Calculations on an In atom (neighbours O at 2.11, 2.12, 2.14, 2.19, 2.23 and 2.52 Å; nearest metal Zn at 3.21 Å; 2.56 Å from the defect) at interstitial H (charge 0; as H on metal; nearest metals Zn at 1.8 Å, Zn at 2.1 Å, In at 2.6 Å, Zn at 2.8 Å and In at 3.1 Å) in a-InGaZnO4 cooled at a rate of 3 × 10¹² K/s with LAK on r2SCAN geometries (remark: a learned potential made the glass; the structure isn't a minimum in HSE06; this form is never the stable one in HSE06) yield a Ns↑ − Ns↓ in the atom's PAW sphere of -0.003 electrons, a np↑ − np↓ within the atomic PAW sphere of -0.004 electrons and a d spin density integrated over the atom's PAW sphere of -0.001 electrons.